First-principles data

[r2SCAN] Br6Ca2Pb, Se replacing Br (next to 1 Ca and 2 Pb) in a sheet, sublattice concentration 1/18: ionization potential = 6.8 eV
[r2SCAN] Ag2BeSeSiTe3 (#1): onset of strong absorption (10 per μm) = 2.113 eV, reflectance at 589 nm = 35.00 %, refractive index at 589 nm = 3.843, extinction coefficient at 589 nm = 0.439, refractive index at 193 nm = 1.756, extinction coefficient at 193 nm = 2.003
[PBEsol] Hf2In3Mg (#65): density of states within about 0.4 eV of the Fermi level = 0.380 states/eV per atom
[LAK] Sn3PtS8 (R-3m), sheet, 1 layer (remark: doubtful: it includes the strain energy of another functional's geometry): formation energy = -0.5 eV per atom
[HSE06] Ga2InTe3, neutral antisite Ga on the Te sublattice (site 6 of 6) in a sheet, simulation box of 36 atoms (remark: doubtful): electron affinity = 4.6 eV
[PBEsol] GeIn2N4Zn(100) surface (#121), 7.1 Å thick layer: work function = 5.8 eV
[MS-PBEl] Ag3Ga2 (R-3) (remark: doubtful): density of states within about 0.4 eV of the Fermi level = 0.252 states/eV per atom
[N12] BFe6Ge2 (#189): density of states within about 0.4 eV of the Fermi level = 0.785 states/eV per atom, spin polarisation near the Fermi level = -50.00 %, largest spin moment on one atom = 2.187 μB
[HSE06] AuCu4La (#216), neutral antisite Au on the Cu sublattice, 24-atom cell, chemical potentials of the pure elements (remark: doubtful: it includes the strain energy of another functional's geometry): formation energy = -0.4 eV
[r2SCAN] Mg2RuIn (P63/mmc), Sn substituting for In, 1 in 8: substitution energy = -0.3 eV
[r2SCAN] As3Ir4La2Mn (#21) (remark: not the ground state): density of states within about 0.4 eV of the Fermi level = 0.460 states/eV per atom, spin polarisation near the Fermi level = -15.85 %, largest spin moment on one atom = 3.819 μB
[PBEsol] ordered In0.6Ga0.4N (#44), neutral vacancy on the In sublattice (site 1 of 2), simulation box of 30 atoms: net spin moment of the cell = 3 μB, largest spin moment on one atom = 0.586 μB